{"compound": "amorphous InGaZnO_x (In/Ga/Zn molar ratio 1/3/6)", "system": "Zn atom (neighbours O at 1.88, 1.97 and 2.10 Å; H at 1.64 Å; nearest metal Zn at 2.64 Å; 1.61 Å from the defect) at an O vacancy holding one H (charge +1; as H on metal; the missing O was bonded to 1 Ga and 3 Zn; nearest metals Zn at 1.6 Å, Ga at 2.3 Å, Zn at 2.5 Å, Ga at 3.0 Å and Zn at 3.2 Å)", "method": "r2SCAN", "remark": "not checked against measurements; a learned potential made the glass; without the cell's charged background, about 0.2 eV higher per unit of positive charge; with the core hole its sign may differ", "Zn 1s binding energy shift in the initial-state approximation, relative to the Zn mean in the pristine film [eV]": 0.67, "initial-state Zn 1s core-level binding energy shift relative to the same atom in the defect-free structure [eV]": 0.63}
{"compound": "C on N's site with added H near the interface of Al2O3 on GaN(0001)", "system": "6.1 Å into the GaN from interface 2, the N face, (000-1), of GaN against Al2O3", "method": "TASK", "remark": "one site in one model; shallow levels aren't counted", "charge state with the lowest formation energy at every Fermi level in the GaN gap [e]": 0.00}
{"compound": "HI(ads) → H(ads) + I(ads) over Mo(110) at 1.7 nm⁻² C₆H₆ precoverage", "system": "1.75 nm² cell", "method": "optB88-vdW//rev-vdW-DF2", "remark": "the same calculation in rev-vdW-DF2 missed its lab check on clean surfaces' barriers; the clean surface was searched harder than the layer; the clean surface's cell may differ in width; the clean surface's value is doubtful", "change in apparent activation energy relative to the clean surface, both measured from the gas phase [eV]": -0.01}
{"compound": "fluorine interstitial in a-In₂O₃", "system": "at a site where it rests at charge -1 as a fluoride ion, with F bonded to In at 2.17 Å, In at 2.19 Å, In at 2.59 Å, Fermi level at the conduction band minimum, against ½F2", "method": "HSE06", "remark": "a learned potential made the glass; not checked against measurements; one site in one model", "E^f (q = -1) [eV]": -2.52}
{"compound": "pristine AlN(101̄0)", "system": "ordered monolayer of the carboxylic acid C5H10O2 (R-COOH → RCOO* + H*, R = butyl, H* on a surface anion), 3.24 molecules per nm², 1 per cell", "method": "rev-vdW-DF2", "remark": "not checked against measurements", "ΔE_rxn per molecule (vs uncoated surface + gas, negative if favourable) [eV]": -4.81, "SAM formation energy per area vs the unfunctionalized surface and gas-phase precursor (favorable when negative) [eV/nm²]": -15.6}
{"compound": "transition state of the gas-phase ligand exchange SnCl2 + Si(CH3)3(N(CH3)2) → Sn(N(CH3)2)Cl + SiCl(CH3)3", "system": "singlet path", "method": "ωB97X-D3(BJ)", "Sn···Cl separation in the bond undergoing cleavage [Å]": 2.62, "breaking-bond Sn-Cl MBO": 0.45, "Si···N separation in the bond undergoing cleavage [Å]": 2.44, "breaking-bond Si-N MBO": 0.29, "length of the forming Sn–N bond [Å]": 2.16, "Mayer bond order between the bond-forming Sn and N atoms": 0.61}
{"compound": "diamond-cubic Ge", "space_group": "Fd-3m", "system": "Ga on Ge's site next to S on Ge's site, at the measured lattice, charge +1, atom: Ge with 3 Ge at 2.45 to 2.47 Å and 1 S at 2.49 Å, 2.5 Å from the defect", "method": "HSE06 ΔSCF on r²SCAN geometries", "remark": "such values missed their lab check; one k-point can split like atoms by about 0.3 eV", "Ge 2p core-level shift relative to the perfect crystal [eV]": 0.94}
{"compound": "S on Si's site near the interface of SiO2 on Si0.75Ge0.25(001) strained to Si", "system": "3.9 Å into the Si0.75Ge0.25 from interface 1", "method": "TASK", "remark": "one site in one model; shallow levels aren't counted", "thermodynamically stable charge state for E_F at the Si₀.₇₅Ge₀.₂₅ valence band maximum [e]": 1, "stable charge state at the CBM of Si₀.₇₅Ge₀.₂₅ [e]": 0.00}
{"compound": "gas-phase dissociative ionization e⁻ + CrO2(OH)(OiPr) → CrO(OH)(OiPr) + O⁺ + 2 e⁻", "method": "ωB97M-V//ωB97X-D3(BJ)", "remark": "not checked against measurements; the double hybrid and the other functionals disagree", "thermochemical threshold at 0 K [eV]": 17.72}
{"compound": "amorphous In-Zn oxide (In:Zn = 2:1)", "system": "Zn atom (bonded to 4 O; to 5 O without the defect; 3.58 Å from the defect) at interstitial H (charge -1; as H on metal; nearest metals In at 2.0 Å, In at 2.1 Å, In at 2.8 Å, In at 3.0 Å and Zn at 3.0 Å)", "method": "r2SCAN", "remark": "such values missed their lab check; a learned potential made the glass; usually not the lowest form at this charge; includes a lasting rearrangement of the glass", "⁶⁷Zn NMR quadrupolar coupling parameter C_Q [MHz]": -23.8, "η_Q": 0.61}
{"compound": "cubic diamond (C)", "system": "Cuᵢ defect, charge -2, 1 unpaired electron, no free-carrier scattering, 1e20 defects/cm³", "method": "r²SCAN + T-matrix and Boltzmann transport", "remark": "this method missed its lab check on dopants that give free carriers; leaves out scattering by the defect's spin or reorientation", "average phonon-defect scattering rate at 4 THz due to force-constant changes only [ns⁻¹]": 1.8, "average phonon-defect scattering rate at 6 THz due to force-constant changes only [ns⁻¹]": 12, "average phonon-defect scattering rate at 8 THz due to force-constant changes only [ns⁻¹]": 51, "average phonon-defect scattering rate at 12 THz due to force-constant changes only [ns⁻¹]": 200, "average phonon-defect scattering rate at 16 THz due to force-constant changes only [ns⁻¹]": 260, "average phonon-defect scattering rate at 24 THz due to force-constant changes only [ns⁻¹]": 200}
{"compound": "adsorbate-free Pt (111) facet", "system": "surface Pt atom (bonded to 9 Pt, and to Al of the adsorbate; 0.1 Å above the adsorbate-free surface's top heavy atom; one of 2 alike) beside the adsorbed product of the step AlMe2(OiPr) → AlMe(OiPr)* + Me*, coverage 0.94 per nm²", "method": "r²SCAN ΔSCF on r²SCAN+rVV10 geometries", "remark": "its lab check passed, but had no case like this; the program warned about the relaxation's electronic state; the product may have lower forms", "Pt 4f7/2 binding energy (referenced to the Fermi level, calibrated to one measured line) [eV]": 71.09, "platinum 4f7/2 core-electron binding energy shift (ΔCEBE) from the same level in the substrate [eV]": 0.02, "initial-state contribution to the Pt 4f7/2 core-level shift relative to the substrate peak [eV]": -0.33, "Pt 4f7/2 core-level shift from the substrate line (final-state part only) [eV]": 0.35}
{"compound": "interstitial H near the interfaces of ZrO₂ on an interfacial SiO₂ layer on Si(001)", "system": "0.3 Å into the amorphous SiO2 from interface 4, the lower (001) face of Si against SiO2, bonded to 1 O at charge +1, bonded to 1 Si at charge -1", "method": "TASK", "remark": "one site in one model; a metastable level in HSE06; its depth differs with its charge; the same calculation in HSE06 missed its lab check", "+1/0 CTL with respect to the VBM of Si [eV]": 0.79}
{"compound": "amorphous gallium zinc oxide with an atomic Ga:Zn ratio of 1:5", "system": "O atom (bonded to 4 Zn; 2.69 Å from the defect) at an O vacancy holding one H (charge +1; as H on metal; the missing O was bonded to 1 Ga and 3 Zn; nearest metals Ga at 1.8 Å, Zn at 2.1 Å, Zn at 2.6 Å, Zn at 2.8 Å and Ga at 3.2 Å)", "method": "r2SCAN", "remark": "not checked against measurements; a learned potential made the glass; without the cell's charged background, about 0.2 eV higher per unit of positive charge; with the core hole its sign may differ", "O 1s binding energy shift in the initial-state approximation, relative to the O mean in the pristine film [eV]": 0.26, "initial-state O 1s core-level binding energy shift relative to the same atom in the defect-free structure [eV]": 0.30}
{"compound": "Ti", "space_group": "P6₃/mmc, no. 194", "system": "Arᵢ diffusion, at the highest saddle for diffusion in three dimensions, Ar next to 6 Ti, host Ti displaced off the lattice sites", "method": "r2SCAN", "minimum Ar-Ti distance [Å]": 2.37, "distance from Ar to the nearest ideal Ti lattice site (vacant) [Å]": 1.14, "jump length of Ar [Å]": 1.88}
{"compound": "α-cristobalite SiO₂(101) with a single-silanol density of 4.9 nm⁻²", "system": "reaction O-H* + Ta(NtBu)(NMe2)3 → O-Ta(NtBu)(NMe2)2* + HNMe2 (first ligand exchange), 1.63 nm² cell", "method": "HSE06-D3(BJ)//r²SCAN+rVV10 with a ωB97M-V cluster correction", "remark": "not checked against measurements", "reactant adsorption energy (negative if bound) [eV]": -1.18, "reaction energy from separated reactants to separated products [eV]": -1.60, "ΔE (separated reactants → adsorbed products, before desorption) [eV]": -2.55, "desorption energy of the gas-phase product [eV]": 0.96}
{"compound": "protolytic elimination of CH₃OH from Ta(CH₃O)₅ + N₂H₄ to form Ta(NH₂NH)(CH₃O)₄ in the gas phase", "method": "ωB97X-D3(BJ)", "reaction entropy ΔS_r (298 K, 1 bar) [J/(mol K)]": -21.4, "zero-point energy correction to the reaction enthalpy [kJ/mol]": -0.9}
{"compound": "the aqueous cleavage of the Si-O bond of Si(CH2OH)(OH)2-OSiH3 (a cluster model of a low-k film or a silane's monolayer) by water", "system": "3 further explicit waters, in pure water, associative path", "method": "r²SCAN-D4/SMD//B3LYP-D4", "remark": "this method missed its lab check; the change with temperature is unreliable", "log10 k (Eyring, per bond, k in s⁻¹, 80 °C, pure water)": 1.6, "log10 k (Eyring, per bond, k in s⁻¹, 160 °C, pure water)": 1.8}
{"compound": "an adlayer of MeCp on Si-terminated HfSi(210) (axes b < c < a)", "system": "2.14 nm² cell", "method": "rev-vdW-DF2", "eΦ at an adsorbate coverage of 3.3 per nm² [eV]": 4.04, "average Bader charge per adsorbate at a coverage of 3.3 nm⁻² [e]": -0.55}
{"compound": "Si₀.₅Ge₀.₅(100)-(2×1), with one Cl on each dimer atom", "system": "etch step H(g) → H (on its neighbour Si), with the surface's Ge-Si parted (the first reaction of H• near the Ge-Si dimer bond of (*Si)2(*SiCl)GeCl), near the site: one Si atom starts bonded to Cl at 2.04, Ge at 2.38, Ge at 2.39, Ge at 2.46 Å, 1.22 nm² cell", "method": "r²SCAN+rVV10", "remark": "not checked against measurements; its electronic state is in doubt; one random arrangement of the alloy", "product energy with respect to the separated reactants [eV]": -1.14}
{"compound": "F on O's site in amorphous In-Ga-Zn oxide (In:Ga:Zn = 1:4:1)", "system": "at an O site originally bonded to Ga at 1.80 Å, Ga at 1.81 Å, Ga at 2.03 Å", "method": "DD-PBE0", "remark": "a learned potential made the glass; not checked against measurements; one site in one model", "Fermi level, counted upwards from the conduction band minimum, at which the ion takes two electrons and parts into a neutral O vacancy and a distant ion (charge +1) [eV]": -0.60}
{"compound": "CoSi₂", "space_group": "Fm3̄m, no. 225", "system": "fluorite-type structure, in shear on (111) along [11-2], other stresses relaxed", "method": "r2SCAN", "remark": "past the first instability in r2SCAN", "change in volume when sheared to 21% strain [%]": 1.8, "change in volume when sheared to 24.5% strain [%]": 2.4, "change in volume when sheared to 28% strain [%]": 3.1, "change in volume when sheared to 31.5% strain [%]": 4.2, "change in volume when sheared to 33.2% strain [%]": 4.9, "change in volume when sheared to 35% strain [%]": 5.7}
{"compound": "Ga–As bond oxidation in Ga(OH)₂(H₂O)-AsH₂ (GaAs model cluster) by aqueous HO₂⁻", "system": "3 further explicit waters, etchant at 1 mol/L, multistep oxidation", "method": "ωB97M-V/SMD//B3LYP-D4", "remark": "this method missed its lab check; includes the metal's uptake of water; the metal may hold too few waters", "electronic energy of the fourth transition state relative to the separated reactants (Ga-As breaks and 2 H transfers) [kJ/mol]": -320.1}
{"compound": "aqueous cleavage of the Sn-O bond of Sn(OH)3-OSn(OH)2CH3 (a cluster model of a tin-oxo resist) by F⁻", "system": "3 further explicit waters, etchant at 1 mol/L, a path on which the metal first binds the new group", "method": "LC-ωPBE-D3(BJ)/SMD//B3LYP-D4", "remark": "this method missed its lab check; the metal has fewer neighbors than in many solids, so may react far more easily than its film; the metal may hold too few waters; ωB97M-V's barriers on metals are below measured ones; forms with a further bridge, which can be much lower, were left out", "largest free energy barrier at 25 °C measured from the reactants or any preceding minimum [kJ/mol]": 42.3, "log10 of the per-bond transition state theory rate in s⁻¹ at 25 °C in 1 M etchant": 5.4}
{"compound": "cubic Y₂O₃", "space_group": "Ia3̄, no. 206", "system": "Co_{Y} defect, charge -2, spin 1, on the Y site with 6 O at a mean 2.28 Å, about C1 symmetry, nucleus: O with 4 Y at 2.24 to 2.30 Å, 3.74 Å from the atom with the most spin", "method": "HSE06", "¹⁷O HFC principal value A_ii (lowest in magnitude) [MHz]": 2.69, "principal component of A(¹⁷O) with the second-largest magnitude [MHz]": 2.74, "¹⁷O principal hyperfine coupling constant (largest in magnitude) [MHz]": 4.26, "A_iso^core(¹⁷O) [MHz]": -0.53}
{"compound": "acidic hydrolytic cleavage of the Ga-O bond joining Ga(OH)₂(H₂O) and OSi(OH)₃ by H₃O⁺ in aqueous solution, as a cluster model of gallium silicate", "system": "3 further explicit waters, etchant at 1 mol/L, hydrolysis", "method": "ωB97M-V/SMD//B3LYP-D4", "remark": "this method missed its lab check; the metal has fewer neighbors than in many solids, so may react far more easily than its film; the metal may hold too few waters; ωB97M-V's barriers on metals are below measured ones; forms with a further bridge, which can be much lower, were left out", "largest free energy barrier at 25 °C measured from the reactants or any preceding minimum [kJ/mol]": 36.6, "log10 of the per-bond transition state theory rate in s⁻¹ at 25 °C in 1 M etchant": 6.4}
{"compound": "β-ZrF₄(100) surface", "system": "ligand transfer F* + Al(CH3)3 → CH3* + AlF(CH3)2, which hands CH3 to a top Zr atom (originally bonded to 6 F; already with 1 CH3 in place of as many F), 1.54 nm² cell", "method": "rev-vdW-DF2//r²SCAN+rVV10", "remark": "r2SCAN+rVV10 missed its lab check on barriers; a lower path may exist; a more strongly bound state lies off this path; the product has a lower form", "overall energy barrier, desorption included (largest energy rise from any state to any later state) [eV]": 1.68}
{"compound": "monoclinic HfO2", "space_group": "P21/c", "system": "La on Hf's site next to Ta on Hf's site, charge +1, spin 1/2, about C1 symmetry, nucleus: Ta with 7 O at 1.89 to 2.23 Å, part of the defect, 3.91 Å from the atom with the most spin", "method": "PBEsol on HSE06 geometries", "∫(ρ↑ − ρ↓) dV over the atom's Voronoi cell [electrons]": 0.000}
{"compound": "water attack on cluster-modeled SiO₂ (Si(OH)₂F-OSi(OH)₃) with Si-O bond rupture in aqueous solution", "system": "6 further explicit waters, in pure water, associative path", "method": "r²SCAN-D4/SMD//B3LYP-D4", "remark": "this method missed its lab check; in ωB97M-V/SMD it lies below a neighboring minimum, so is no barrier from that side", "free energy of the hydrogen-transfer transition state TS2 with respect to the isolated reactants at 25 °C [kJ/mol]": 19.9, "relative Gibbs energy of TS4 (Si-O bond breaking, 25 °C, separated reactants set to zero) [kJ/mol]": 29.8}
{"compound": "ordered Hf₀.₅Zr₀.₅O₂", "space_group": "Pc, no. 7", "system": "Sc_{Hf}–Sr_{Hf} complex, an ordered alloy, in its lowest form at each charge", "method": "HSE06", "remark": "not checked against measurements", "lowest principal value of the elastic dipole tensor for q = -1, E_F = E_VBM (positive = expansive) [eV]": 13.1, "intermediate principal value of the force dipole tensor (elastic dipole, positive for dilation of the crystal) in the -1 charge state, E_F at the valence band top [eV]": 19.1, "largest principal elastic dipole component, q = -1, Fermi level referenced to and set at the VBM (positive sign for lattice dilation) [eV]": 24.5}
{"compound": "amorphous indium gallium oxide with an atomic In:Ga ratio of 3:1", "system": "O atom (neighbours In at 2.13 Å (which has 5 O), In at 2.17 Å (6 O), In at 2.33 Å (4 O), In at 2.33 Å (6 O); 2.11 Å from the defect) at an O vacancy holding one H (charge -1; as H on metal; the missing O was bonded to 3 In and 1 Ga; nearest metals In at 1.9 Å, In at 2.0 Å, Ga at 2.1 Å, In at 2.7 Å and Ga at 3.7 Å)", "method": "r2SCAN", "remark": "such values missed their lab check; a learned potential made the glass; it may ionize in a larger cell; metals trap two of the electrons, and in HSE06 such forms are almost never as stable as charge +1; the sign means little, as η is near 1", "¹⁷O C_Q [MHz]": -1.63, "η_Q": 0.99}
{"compound": "amorphous InGaZnO_x (In/Ga/Zn molar ratio 3/2/1)", "system": "O atom (bonded to 2 In and 1 Ga; to 2 In, 1 Ga and 1 Zn without the defect; 3.67 Å from the defect) at interstitial H (charge +1; as a hydroxyl; nearest metals In at 2.4 Å, In at 2.6 Å, Ga at 3.0 Å, In at 3.1 Å and In at 3.3 Å)", "method": "r2SCAN", "remark": "such values missed their lab check; a learned potential made the glass", "¹⁷O C_Q [MHz]": -4.50, "η_Q": 0.47}